Calculations on cubic Rb<sub>3</sub>Sb with derived from r²SCAN and from the RPA on the volume (on PBEsol's orbitals) yield a shrinkage by the RPA of 3.2 %.
Calculations on CsRbI<sub>2</sub> (space group P4/mmm) with derived from r²SCAN and from the RPA on the volume (on PBEsol's orbitals) yield a shrinkage by the RPA of 4.4 %.